Calculated properties

Compound	Method	Remark	log10 k$_{b}$ (s⁻¹ per site, unit coverages) at 300 °C
conversion of adsorbed MoF$_{6}$ and adsorbed silicon into adsorbed MoF$_{5}$ and adsorbed SiF on Mo(321)	harmonic transition-state theory on rev-vdW-DF2	this method missed its lab check on barriers; only an estimate, as no saddle converged; a reactant or product has no intact minimum	-12.3